DFT results

Q: What does DFT (r2SCAN) give for Ba1 Nb2 O11 P2 [No. 8]?
A: The ρ_calc is 3.98 g cm⁻³, the energy above the lowest-energy combination of other phases is 12 meV atom⁻¹ and the cohesive energy E_c is 6.16 eV atom⁻¹.

Q: What does VASP (PBE, half hole) give for the −1% strained F–Si–NH–Si(NH)–F dimer structure?
A: The Si 2p core-level shift of the left atom is 1.77 eV.

Task: estimate the r2SCAN+rVV10 result for K2CaRuH6 [Fm-3m].
Answer: heat of formation -0.39 eV atom⁻¹

Task: estimate the r2SCAN+rVV10 result for alpha-LiAlO2 [No. 166].
Answer: self-trapping energy for holes 0.71 eV and depth of the hole polaron level 2.24 eV

Q: What does r2SCAN+rVV10 give for Bi1 Cs7 Te1 [No. 38]?
A: The magnetization M is 0.00 μB/atom.

Q: What does hybrid DFT (HSE06) give for Ba2 P2 Zn1 [No. 72]?
A: The calculated energy band gap is 1.22 eV.

Q: What does DFT (r2SCAN) give for I1 Li3 O4 S1 [No. 186]?
A: The calculated lowest direct bandgap is 5.22 eV.

Task: estimate the HSE06+D3 result for Cl12 Hg3 Li2 Pb1 [No. 12].
Answer: magnetization M 0.00 μB/atom

Q: What does HSE06 multiphonon and radiative capture coefficients in Shockley-Read-Hall statistics give for Ca in 20 nm of Ga17In19N36?
A: The common logarithm of the Shockley–Read–Hall recombination lifetime is -7.18 s.

Task: estimate the DFT (PBEsol) result for P1 Rh1 Ru1 [No. 62].
Answer: heat of formation -0.57 eV atom⁻¹

Task: estimate the hybrid DFT (HSE06) result for Al1 S2 Tl1 [No. 15].
Answer: calculated lowest direct bandgap 3.30 eV, ρ_calc 4.38 g cm⁻³ and energy above the lowest-energy combination of other phases 18 meV atom⁻¹

Task: estimate the VASP (PBE) result for a dilute solid solution of antimony in silver held at 192 °C and +1 GPa (remark: positive pressure is hydrostatic tension).
Answer: solute–vacancy binding energy 0.241 eV, exchange barrier 0.446 eV, solute relaxation volume (ΔV_rel) 7.69 Å^3 and decimal logarithm of the solute diffusion coefficient in square centimetres per second -14.31

Q: What does DFT (PBE) give for Fe1 Ge3 La1 [No. 107]?
A: The heat of formation is -0.53 eV atom⁻¹.

Task: estimate the HSE06, with the vacuum from r2SCAN+rVV10 result for the (111) surface plane of Cl6 Li2 Pd1 [No. 70].
Answer: ionisation energy calculated with HSE06 8.49 eV and depth of the HSE06 conduction band minimum below the vacuum level 5.87 eV

Q: What does DFT (r2SCAN) give for the (110) surface of Rh3Te2 [Cmcm]?
A: The γ_surf is 0.67 J m⁻².

Task: estimate the r2SCAN+rVV10 result for Cs6 Pd1 S2 [No. 162].
Answer: ρ_calc 4.00 g cm⁻³, energy above the lowest-energy combination of other phases 131 meV atom⁻¹ and cohesive energy E_c 2.42 eV atom⁻¹